First-principles data

At the DFT-LDA level, C$_6$H$_8$N$_3$S$_5$Re (P$\bar{1}$) shows an electron band mass of 2.10 m0.
At the GGA-PBEsol level, Ba$_2$Cs$_2$AsSb (P4mm) shows an electron band mass of 0.27 m0.
At the r2SCAN meta-GGA level, MgAgGaTe3 (Cm) shows an electron band mass of 0.13 m0.
At the r²SCAN+rVV10 level, Ge$_2$H$_7$NS (Cc) shows an electron band mass of 0.59 m0.
At the r2SCAN meta-GGA level, WMoBa$_2$O$_8$ (I$\bar{4}$) (remark: doubtful) shows an electron band mass of 2.28 m0.
At the mTASK level, BiSc$_2$SbO$_8$ (Cmmm) shows an electron band mass of 0.36 m0.
At the r²SCAN+D3(BJ) level, PtHfS$_4$ (P1) (at 1.5 GPa) shows an electron band mass of 0.72 m0.
According to r2SCAN meta-GGA, SrHOCl (P6$_3$mc) (under biaxial strain of +1.5% in the (11$\bar{2}$0) plane) has an electron band mass of 0.42 m0.
At the r2SCAN meta-GGA level, baddeleyite-type ScOF shows an electron band mass of 2.59 m0.
According to r²SCAN+rVV10, TiZrK$_2$O$_6$ (Cm) has an electron band mass of 1.65 m0.
According to vdW-DF-cx, PtSn$_2$S$_6$ (C2/m) has an electron band mass of 0.47 m0.
According to rVV10, Nb$_2$LiNaS$_4$ (P$\bar{3}$m1) has an electron band mass of 0.63 m0.